DFT results

Formula	Symmetry	Method	Hole mass (harmonic mean over directions) [m_e]	Energy of mixing from YSc4GaN6 and YSc4AlN6 in the P3m1 structure [meV/atom]
AlGaN₁₂Sc₈Y₂	Cm	DFT-r2SCAN	0.472	0.133